Computed values

ZnBeGe2N4 (I-4), Cu on Ge's site | the study of a defect (r2SCAN, against HSE06's band edges) | defect's formation energy in mid-gap, under the growth that favours it: 4.42 eV | defect's formation energy in mid-gap on its cheapest site, under the growth that favours it: 4.42 eV
monoclinic SnSe5 (C2/m, monoclinic), interstitial Br atom | the study of a defect (r2SCAN+rVV10, against HSE06's band edges) | defect's formation energy in mid-gap, under the growth that favours it: 0.31 eV | interstitial's formation energy in mid-gap, from its element: -0.77 eV
ZnHfN2 (P3m1), interstitial Si | the study of a defect (r2SCAN, against HSE06's band edges) | defect's formation energy in mid-gap, under the growth that favours it: 4.11 eV | interstitial's formation energy in mid-gap, from its element: 1.22 eV
ferroelectric orthorhombic hafnium oxide, interstitial Ag atom | the study of a defect (r2SCAN, against HSE06's band edges) | defect's formation energy in mid-gap, under the growth that favours it: 6.10 eV | interstitial's formation energy in mid-gap, from its element: 6.10 eV
tetragonal Ga2BiP (I-42d, tetragonal), interstitial Ca atom | the study of a defect (r2SCAN+rVV10, against HSE06's band edges) | defect's formation energy in mid-gap, under the growth that favours it: 2.18 eV | interstitial's formation energy in mid-gap, from its element: 0.03 eV
tetragonal AgHg2GaS4 (I-42m, tetragonal), interstitial H atom | the study of a defect (r2SCAN, against HSE06's band edges) | defect's formation energy in mid-gap, under the growth that favours it: 0.63 eV
beta-gallium(III) selenide, Pd-for-Ga substitution | the study of a defect (r2SCAN, against HSE06's band edges, with one trapped carrier's self-interaction removed) | defect's formation energy in mid-gap, under the growth that favours it: 1.40 eV | defect's formation energy in mid-gap on its cheapest site, under the growth that favours it: 1.40 eV
monoclinic Cd2Ge2AsP3 (C2, monoclinic), interstitial Fe atom | the study of a defect (r2SCAN, against HSE06's band edges) | defect's formation energy in mid-gap, under the growth that favours it: 2.56 eV | interstitial's formation energy in mid-gap, from its element: 1.79 eV
monoclinic Cu2ZnGeTeS3 (Cm, monoclinic), W-for-Cu substitution | the study of a defect (r2SCAN, against HSE06's band edges) | defect's formation energy in mid-gap, under the growth that favours it: 4.14 eV
Bi4As2S3 (P-3m1), interstitial C | the study of a defect (r2SCAN+rVV10, against HSE06's band edges) | defect's formation energy in mid-gap, under the growth that favours it: 1.80 eV | interstitial's formation energy in mid-gap, from its element: 1.80 eV
monoclinic Ir3Si5 (P2_1/c, monoclinic), Ga-for-Si substitution | the study of a defect (r2SCAN, against HSE06's band edges) | defect's formation energy in mid-gap, under the growth that favours it: -0.15 eV
SnS2 (Fd-3m), Al on Sn's site | the study of a defect (r2SCAN, against HSE06's band edges, with one trapped carrier's self-interaction removed) | defect's formation energy in mid-gap, under the growth that favours it: 0.86 eV
LN-type zinc metastannate, interstitial Al atom | the study of a defect (r2SCAN, against HSE06's band edges) | defect's formation energy in mid-gap, under the growth that favours it: -1.23 eV | interstitial's formation energy in mid-gap, from its element: -5.53 eV
diamond cubic silicon (Fd-3m, cubic), substitutional In | the study of a defect (r2SCAN, against HSE06's band edges) | defect's formation energy in mid-gap, under the growth that favours it: 1.45 eV
monoclinic Sr3W2O9 (C2/c, monoclinic), interstitial Be atom | the study of a defect (r2SCAN, against HSE06's band edges, with one trapped carrier's self-interaction removed) | defect's formation energy in mid-gap, under the growth that favours it: -0.83 eV | interstitial's formation energy in mid-gap, from its element: -3.15 eV
monoclinic PdSiSe3 (C2/m, monoclinic), interstitial Bi atom | the study of a defect (r2SCAN+rVV10, against HSE06's band edges, with one trapped carrier's self-interaction removed) | defect's formation energy in mid-gap, under the growth that favours it: 1.64 eV | interstitial's formation energy in mid-gap, from its element: 0.90 eV
Ag2HgSiTe2Se2 (C2), interstitial O | the study of a defect (r2SCAN+rVV10, against HSE06's band edges) | defect's formation energy in mid-gap, under the growth that favours it: 1.91 eV | interstitial's formation energy in mid-gap, from its element: -2.16 eV
La3Al5O12 garnet, interstitial N atom | the study of a defect (r2SCAN, against HSE06's band edges) | defect's formation energy in mid-gap, under the growth that favours it: 5.79 eV | interstitial's formation energy in mid-gap, from its element: 4.76 eV
tetragonal Al2GeTe (I-42d, tetragonal), Cr-for-Al substitution | the study of a defect (r2SCAN, against HSE06's band edges) | defect's formation energy in mid-gap, under the growth that favours it: 2.28 eV
hexagonal InAlO3 (P6_3/mmc, hexagonal), interstitial Ni atom | the study of a defect (r2SCAN, against HSE06's band edges) | defect's formation energy in mid-gap, under the growth that favours it: 2.70 eV | interstitial's formation energy in mid-gap, from its element: 2.70 eV
orthorhombic calcium zirconate (Pnma, orthorhombic), interstitial Co atom | the study of a defect (r2SCAN, against HSE06's band edges) | defect's formation energy in mid-gap, under the growth that favours it: 2.73 eV | interstitial's formation energy in mid-gap, from its element: 2.73 eV
Ruddlesden-Popper Ba2ZrO4 (I4/mmm, tetragonal), Rh-for-Zr substitution | the study of a defect (r2SCAN, against HSE06's band edges) | defect's formation energy in mid-gap, under the growth that favours it: -0.36 eV
orthorhombic Cs2Sn2ICl5 (Amm2, orthorhombic), Te-for-I substitution | the study of a defect (r2SCAN+rVV10, against HSE06's band edges, with one trapped carrier's self-interaction removed) | defect's formation energy in mid-gap, under the growth that favours it: 0.26 eV | defect's formation energy in mid-gap on its cheapest site, under the growth that favours it: 0.26 eV
cubic YSc3O6 (Ia-3, cubic), N-for-O substitution | the study of a defect (r2SCAN, against HSE06's band edges) | defect's formation energy in mid-gap, under the growth that favours it: 1.73 eV
orthorhombic HgZn3Se4 (Pmn2_1, orthorhombic), Na-for-Zn substitution | the study of a defect (r2SCAN+rVV10, against HSE06's band edges) | defect's formation energy in mid-gap, under the growth that favours it: 0.72 eV
Ag2CdSnSe2S2 (C2), interstitial Zn | the study of a defect (r2SCAN+rVV10, against HSE06's band edges) | defect's formation energy in mid-gap, under the growth that favours it: 1.72 eV | interstitial's formation energy in mid-gap, from its element: 0.09 eV
Ag3SbS4 (Pmn21), Ti on Ag's site | the study of a defect (r2SCAN, against HSE06's band edges) | defect's formation energy in mid-gap, under the growth that favours it: 1.84 eV
monoclinic Y2MoO6, interstitial Se atom | the study of a defect (r2SCAN, against HSE06's band edges) | defect's formation energy in mid-gap, under the growth that favours it: 3.87 eV | interstitial's formation energy in mid-gap, from its element: 3.87 eV
AgP15 (P-1), Mo on P's site | the study of a defect (r2SCAN+rVV10, against HSE06's band edges) | defect's formation energy in mid-gap, under the growth that favours it: 4.15 eV
tetragonal BaSr3Ti4O12 (I4mm, tetragonal), Sc-for-Ti substitution | the study of a defect (r2SCAN, against HSE06's band edges, with one trapped carrier's self-interaction removed) | defect's formation energy in mid-gap, under the growth that favours it: 0.12 eV
orthorhombic Bi2ZrO5 (Pnma, orthorhombic), native O interstitial | the study of a defect (r2SCAN, against HSE06's band edges) | defect's formation energy in mid-gap, under the growth that favours it: 1.69 eV | interstitial's formation energy in mid-gap, from its element: 0.59 eV
trigonal hafnium molybdate (P-31c, trigonal), As-for-Mo substitution | the study of a defect (r2SCAN+rVV10, against HSE06's band edges) | defect's formation energy in mid-gap, under the growth that favours it: 1.29 eV